{"compound": "CsKRb2Mg4Bi4", "space_group": "I4mm", "method": "r²SCAN+D3(BJ)-ATM+SOC", "CBM effective mass [mₑ]": 0.08}
{"compound": "MgAg2SiS4", "space_group": "I-42m", "method": "GGA-PBEsol", "formation energy [eV per atom]": -0.66}